First-principles data

According to DFT-r2SCAN, melt-quenched amorphous Ti₀.₈₅Zr₀.₁₅Ox (remark: a learned potential made the glass) has a static dielectric constant of 30.5.
According to DFT-r2SCAN, melt-quenched amorphous Si₀.₅₈Al₀.₂Mg₀.₁₄B₀.₀₈O₁.₇₂ (remark: a learned potential made the glass) has a static dielectric constant of 5.67.
According to DFT-r2SCAN, amorphous Ge44As20Sb6S30 (remark: a learned potential made the glass) has a static dielectric constant of 20.4.
At the DFT-r2SCAN level, melt-quenched amorphous Ga₀.₃₅Si₀.₃W₀.₂Sn₀.₁₅O₂.₀₂ (remark: a learned potential made the glass) shows a static dielectric constant of 8.54.
At the DFT-r2SCAN level, amorphous Ti91Te9 oxide (remark: a learned potential made the glass) shows a static dielectric constant of 30.0.
At the DFT-r2SCAN level, melt-quenched amorphous Al₀.₅₁Sc₀.₃₅Lu₀.₁₄Ox (remark: a learned potential made the glass) shows a static dielectric constant of 12.6.
At the DFT-r2SCAN level, amorphous Hf40Ta29Si16Zr15 oxide (remark: a learned potential made the glass) shows a static dielectric constant of 15.1.
According to DFT-r2SCAN, melt-quenched amorphous Si₀.₅₃Al₀.₃₄P₀.₁₃O₁.₈₉ (remark: a learned potential made the glass) has a static dielectric constant of 4.90.
At the DFT-r2SCAN level, melt-quenched amorphous Ge₀.₃Ga₀.₂₅Zn₀.₂₅W₀.₂O₁.₈₂ (remark: a learned potential made the glass) shows a static dielectric constant of 9.65.
At the DFT-r2SCAN level, melt-quenched amorphous indium zinc oxide (Zn/(In+Zn) = 0.07) (remark: a learned potential made the glass) shows a static dielectric constant of 15.5.
At the DFT-r2SCAN level, melt-quenched amorphous silicon-carbon-hydrogen (35 at.% Si, 57 at.% C and 8 at.% H, ρ = 2.580 g/cm³) (remark: a learned potential made the glass) shows a static dielectric constant of 11.1.
According to DFT-r2SCAN, melt-quenched amorphous Zn₀.₆₄Ge₀.₃In₀.₀₆O₁.₃₃ (remark: a learned potential made the glass) has a static dielectric constant of 12.4.
According to DFT-r2SCAN, melt-quenched amorphous Zn₀.₆₃Ga₀.₃₇O₁.₁₉ (remark: a learned potential made the glass) has a static dielectric constant of 11.4.
At the DFT-r2SCAN level, melt-quenched amorphous Si₀.₅₇B₀.₃₃P₀.₁O₁.₈₈ (remark: a learned potential made the glass) shows a static dielectric constant of 3.57.
At the DFT-r2SCAN level, amorphous Ga29In29Sn29Zn13 oxide (remark: a learned potential made the glass) shows a static dielectric constant of 14.7.
According to DFT-r2SCAN, melt-quenched amorphous hafnium lutetium silicon oxynitride (Hf₀.₈₅Lu₀.₀₉Si₀.₀₆O₀.₇₈₂N₀.₇₈₂) (remark: a learned potential made the glass) has a static dielectric constant of 24.0.